NiMoAs$_{2}$ (space group P6$_{3}$/mmc)
functional: rSCAN
density of states within about 0.4 eV of the Fermi energy: 0.397 states/eV per atom

HfTiAg$_{2}$ (space group Pmm2), (3,3) superlattice
functional: r2SCAN-L
density of states within about 0.4 eV of the Fermi energy: 0.589 states/eV per atom

ZrCuGa (space group P63/mmc)
functional: r2SCAN
density of states within about 0.4 eV of the Fermi energy: 0.657 states/eV per atom

La$_{4}$Pd$_{4}$CuAg (space group Pmmm), (1,1) superlattice
functional: SOGGA
density of states within about 0.4 eV of the Fermi energy: 0.729 states/eV per atom

HgZn2SeTe2 (space group C222)
functional: optB88-vdW
density of states within about 0.4 eV of the Fermi energy: 0.055 states/eV per atom

PdPbSe (space group Pca2$_{1}$)
functional: r2SCAN
density of states within about 0.4 eV of the Fermi energy: 0.302 states/eV per atom

Ti2AgAu (space group P2/m), 2 + 2 superlattice
functional: v2-sregTM
density of states within about 0.4 eV of the Fermi energy: 0.887 states/eV per atom
near-E$_{F}$ spin polarization: 17.42 %
maximum site-projected spin moment: 0.839 μB

TaNbMo$_{6}$ (space group P4/mmm), (2,2) superlattice
functional: PBEsol
density of states within about 0.4 eV of the Fermi energy: 0.533 states/eV per atom